- WS2 in P63/mmc, 2H polytype, in tension along [2-1-10], other stresses relaxed: r2SCAN+rVV10 (remark: this method missed its lab check; the structure may change to another form before the highest stress) ideal tensile strength (first maximum of the true stress) 21.5 GPa, ideal strength normalized by Young's modulus 0.089